Computed values

formula & symmetry & theory & compression modulus [GPa] \\
\hline
TiNi$_5$Cu$_{10}$ intermetallic & Cmmm, orthorhombic & EAM (force field) & 118 \\
V$_2$CrB$_6$ (vanadium chromium boride) & P6/mmm, hexagonal & MACE-MPA-0 (machine-learned potential) & 313 \\
Pb$_2$CdS$_3$ (lead cadmium sulfide) & Immm, orthorhombic & PET-OMat-S (machine-learned potential) & 54 \\
RbKAg$_2$Te$_2$ (rubidium potassium silver telluride) & P-3m1, trigonal & PET-MAD-S 1.6 (machine-learned potential) & 27 \\